First-principles data

orthorhombic Mn$_{5}$Ga$_{3}$ [Cmmm], gap: HSE06, wavelength: 248, period: 100, width: 30, height: 150 by an index that was given by hand (remark: with an index that was given by hand) -> wire-grid extinction ratio at 248 nm 31.0 dB, wire-grid transmittance at 248 nm 45 %, film's refractive index n at 248 nm 2.17, film's extinction coefficient k at 248 nm 2.06
Ca2YO3 [Immm] by phonons alone in r2SCAN, at 300 K -> mean free path of electrons at 300 K in r2SCAN, with any correction for spin-orbit coupling 8.0 nm, phonon-limited resistivity at 300 K 20.76 μΩ cm